First-principles data

[GGA-PBEsol] Rb2LiAlCl6 (Fm-3m): average electron effective mass = 0.52 mₑ